Simulation summary

C1 Mn3 Zn1 (space group No. 221)
functional: r2SCAN meta-GGA
K0: 121 GPa

KZnH3 (space group P212121)
functional: r2SCAN meta-GGA
mean atomic volume: 15.8 Å³ per atom

Al1 Au1 Pd2 (space group No. 139)
functional: r2SCAN meta-GGA
magnetization M: 0.00 Bohr magnetons per atom

B2 Cd1 Ir5 Mg1 Ni1 (space group No. 10), (101) facet, spin-paired calculation
functional: r2SCAN meta-GGA
remark: perhaps lowered by a distortion
surface energy σ: 2.06 J m⁻²

B2 Hf2 O7 (space group No. 62)
functional: a learned potential, on a structure that the potential relaxed and DFT didn't
mean atomic volume of the structure optimised with a machine-learned potential and not with DFT: 9.62 Å³ per atom
MLFF formation energy E_form of the MLFF-optimised structure without DFT re-optimisation: -3.360 eV/atom
machine-learned force field energy above the hull of competing phases (MLFF-optimised geometry, not optimised by DFT): 18 meV atom⁻¹

Ba1 C12 O6 Ti15 (space group No. 193)
functional: r2SCAN meta-GGA
modulus of elasticity in shear: 96 GPa
elastic modulus: 242 GPa

B1 Na1 O5 Te1 (space group No. 33), (100) facet
functional: r2SCAN meta-GGA
surface energy σ: 0.92 J m⁻²

As4 Ga1 In3 Te4 Zn4 (space group No. 1), (2-10) facet
functional: r2SCAN+rVV10
surface energy σ: 0.56 J m⁻²

C2 Cl2 O2 Ru1 (space group No. 15)
functional: r2SCAN meta-GGA
enthalpy of formation: -0.92 eV/atom

Bi1 F6 Li1 (space group No. 148)
functional: HSE06+D3
magnetization M: 0.00 Bohr magnetons per atom

CuTe (space group P4/nmm)
functional: r2SCAN+rVV10
magnetization M: 0.00 Bohr magnetons per atom

In1 Mg2 Sc7 Se2 Te14 Ti1 (space group No. 160), Cu interstitial (Cu_i)
functional: r2SCAN+rVV10
remark: in a cell of 27 atoms
binding energy of a single interstitial Cu atom: 0.21 eV
ΔV_rel(Cu_i): 5.1 Å^3

H16 Ru3 Sr5 (space group No. 160), gap: HSE06, wavelength: 589, thickness: 500
functional: r2SCAN meta-GGA
calculated Kane parameter Ep for the transition across the lowest direct bandgap: 0.00 eV

Mg6Rh5Au (space group Cmmm), (010) surface
functional: RPBE
adsorption energy of atomic chlorine at the GGA-RPBE level: -1.50 eV

B8 Hf1 In6 O24 Pb1 (space group No. 148)
functional: r2SCAN meta-GGA
enthalpy of formation: -2.36 eV/atom

Be1 P4 Zn1 (space group No. 61)
functional: r2SCAN meta-GGA
modulus of elasticity in shear: 57 GPa
elastic modulus: 139 GPa